Computed values

DFT (r2SCAN) gives the (110) surface of Nb3W [Cmme] a γ_surf of 2.78 J/m^2.

r2SCAN+rVV10 predicts that a (001)-oriented surface of Na7Ge3Se7 [P-1] has a γ_surf of 0.29 J/m^2.

DFT (r2SCAN) predicts that a (11-24)-oriented surface of MoTaAs2 [P-6m2] has a γ_surf of 1.79 J/m^2.

DFT (r2SCAN) gives a (2-1-13)-oriented surface of MgBiO3 [R3] (remark: may be polar) a γ_surf of 0.66 J/m^2.

DFT (r2SCAN) gives a (10-11)-oriented surface of δ-SnAu a γ_surf of 0.65 J/m^2.

DFT (r2SCAN) predicts that the (111) surface of bixbyite Al2O3 [Ia-3] has a γ_surf of 1.24 J/m^2. When Al2O3 (phase not stated) is measured, the mean surface energy is 0.905 J/m² (polycrystal).

r2SCAN+rVV10 predicts that a (11-23)-oriented surface of Cd2LaCsTe2S2 [R-3m] (remark: perhaps lowered by a distortion) has a γ_surf of 0.40 J/m^2.

DFT (r2SCAN) gives a (10-1)-oriented surface of Al6SrBa2Si2O16 [C2] a γ_surf of 1.48 J/m^2.

r2SCAN+rVV10 gives a (0001)-oriented surface of β-gallium(II) sulfide a γ_surf of 0.13 J/m^2.

r2SCAN+rVV10 gives the (122) surface of HgZn2AsI3 [Pmm2] a γ_surf of 0.29 J/m^2.

DFT-PBEsol predicts that a (01-15)-oriented surface of ScNb2MoC3H [R3m] has a γ_surf of 2.02 J/m^2.

DFT (r2SCAN) gives a (021)-oriented surface of GaSc4O [Cmcm] a γ_surf of 1.25 J/m^2.

DFT (r2SCAN) predicts that a (001)-oriented surface of Ta3O2 [P4/mmm] has a γ_surf of 1.75 J/m^2.

r2SCAN+rVV10 gives a (010)-oriented surface of SnGeSe2 [P21/c] a γ_surf of 0.26 J/m^2.

DFT (r2SCAN) gives a (3-1-21)-oriented surface of Nb3HfO6 [R-3] a γ_surf of 1.31 J/m^2.

r2SCAN+D4 predicts that a (01-13)-oriented surface of TaY2C2 [P-3m1] has a γ_surf of 1.85 J/m^2.

DFT (r2SCAN) gives the (001) surface of Li5Ni4GaTi2O12 [C2] a γ_surf of 1.86 J/m^2.

r2SCAN+rVV10 gives a (110)-oriented surface of InNaSb4 [F222] (remark: perhaps lowered by a distortion) a γ_surf of 0.49 J/m^2.

r2SCAN+rVV10 predicts that a (0001)-oriented surface of Pt5Mg5Sb [P3m1] has a γ_surf of 1.01 J/m^2.

DFT (r2SCAN) predicts that a (110)-oriented surface of Ag6Ge4Si6P12S [I-43m] has a γ_surf of 0.86 J/m^2.

DFT (r2SCAN) predicts that a (100)-oriented surface of AlTiOs2 [P4/mmm] has a γ_surf of 2.86 J/m^2.

DFT (r2SCAN) gives a (111)-oriented surface of FeMo8Ta [P4/m] a γ_surf of 3.23 J/m^2.

DFT (r2SCAN) gives a (100)-oriented surface of calcium nitride [C2/m] a γ_surf of 0.77 J/m^2.

DFT (r2SCAN) predicts that a (01-11)-oriented surface of Mn2AgLaSr3O9 [P321] (remark: may be polar) has a γ_surf of 1.18 J/m^2.

DFT (r2SCAN) predicts that a (010)-oriented surface of AuSi2P3 [Imm2] has a γ_surf of 0.59 J/m^2.

r2SCAN+rVV10 predicts that a (01-18)-oriented surface of Bi2LaTe4I [R3m] has a γ_surf of 0.48 J/m^2.

r2SCAN+rVV10 gives a (130)-oriented surface of Cs2Ge2Te5 [C2/c] a γ_surf of 0.21 J/m^2.

DFT (r2SCAN) gives a (102)-oriented surface of Cs2TlScB2O6 [P21] (remark: perhaps lowered by a distortion) a γ_surf of 0.18 J/m^2.

DFT (r2SCAN) gives a (100)-oriented surface of ReTl3O6 [P-1] a γ_surf of 0.14 J/m^2.

DFT-PBEsol predicts that the (102) surface of Ti2Pt2AlSb [I-42d] has a γ_surf of 1.89 J/m^2.

DFT (r2SCAN) gives a (102)-oriented surface of AlPtNb4Ta2 [Pmmm] a γ_surf of 2.57 J/m^2.

DFT (r2SCAN) predicts that a (10-11)-oriented surface of Bi2MgK4 [R-3m] has a γ_surf of 0.17 J/m^2.